Compound & Space group & Case & Functional & Remark & Result \\
\hline
(La, W) co-doped monoclinic Hf$_{0.5}$Zr$_{0.5}$O$_{2}$ (P21/c) with 12.5% La and 6.25% W on the cation sites & - & stress-free, one quasi-random Hf13Zr13La4W2O64 cell & HSE06 & the monoclinic phase is strongly distorted; linear only in small fields & tr(ε^S)/3 (static, relative) 26.1; minimum principal static dielectric constant (clamped, constant strain) 18.5; middle principal static relative permittivity at fixed strain 28.6; maximum principal static dielectric constant, strain-clamped 31.1 \\
densified amorphous SiO2 & - & one HF molecule, at one cell's lowest site, centred 2.82 Å from the nearest atom of the undisturbed glass, closest contact H to O 1.80 Å & PBE0-D3(BJ) on r²SCAN+rVV10 geometries & not checked against measurements; the glass is a bond-switching model & ΔE$_{sol}$ (free gas → dissolved state, negative if exothermic) -0.41 eV \\
monoclinic Ga$_{2}$O$_{3}$ & - & N$_{\mathrm{O}}$-Ga$_{\mathrm{i}}$ associate, charge +2, on the Ga site with 4 O at 1.84 to 1.87 Å and the O site with 3 Ga at 1.84 to 1.94 Å, atom: Ga with 1 N at 1.81 Å, 3 O at 1.85 to 1.90 Å and 1 Ga at 2.53 Å, part of the defect & r2SCAN & - & ground-state partial charge on gallium from Bader analysis 1.74 e \\
AlNi & Pm$\bar{3}$m, cubic & [011]-oriented step edge on the aluminum-terminated (100) face, unreconstructed, one layer high, from the vicinal (3 -1 1) surface with terraces 6.1 Å wide, third lowest-energy edge termination in PBEsol at midway chemical potentials, whose least coordinated atom is Al with 4 neighbours, with 1 more Al atom per period than the crystal and its terraces would have & r²SCAN+rVV10 on rescaled PBEsol geometries & this method missed its lab check; run without spin, though a magnetic state lies lower & step-edge formation energy per repeat (Δμ at the centre of the window between the elemental limits) 1374 meV; E$_{step}$ per unit length (μ midway between the pure-element limits) 340.1 meV/Å; ledge energy per edge period in equilibrium with a pure nickel reservoir 2063 meV; ledge energy per edge period in equilibrium with a pure aluminum reservoir 685 meV \\
tetragonal MoSi$_{2}$ & - & point defect Ru$_{\mathrm{Mo}}$ & PBEsol & not checked against measurements & change in defect formation energy at -1.5% volumetric strain under hydrostatic deformation -39 meV; change in defect formation energy at +1.5% volumetric strain under hydrostatic deformation 36 meV; strain-induced change in formation energy, (001) biaxial strain of -2% -28 meV; strain-induced change in formation energy, (001) biaxial strain of +2% -15 meV; strain-induced shift in formation energy, uniaxial stress along [100], ε = -1% -10 meV; strain-induced shift in formation energy, uniaxial stress along [100], ε = +1% -8 meV \\
HNEtMe adsorbed on bare C54-TiSi2(001) & - & coverage 0.64 per nm², intact & r²SCAN+rVV10 & the thin slab distorts; the surface is metastable, as it has a lower form & surface distortion energy 0.11 eV; molecular deformation energy on adsorption 0.09 eV; interaction energy between the deformed adsorbate and the deformed surface -1.65 eV; nonlocal vdW term of the adsorption energy -0.35 eV \\
MnP-type NiSi & - & r2SCAN structure, axes b < a < c & PBEsol + Boltzmann transport with a constant mean free path & the same calculation in r2SCAN missed its lab check & apparent carrier density 1/(e·abs(⟨R$_{H}$⟩)) at 295 K 7.09 ×10²² cm⁻³; Hall mobility at 295 K divided by the mean free path in nm 0.710 cm² V⁻¹ s⁻¹ \\
single Zn impurity in porous organosilicate glass (SiCOH) with methyl groups numbering two-thirds of the Si atoms & - & charge +2, mean over cells' lowest sites & r2SCAN & the glass is a bond-switching model & Bader effective charge of Zn, positive for electron loss 1.39 e; M$_{tot}$ 0 μ_B \\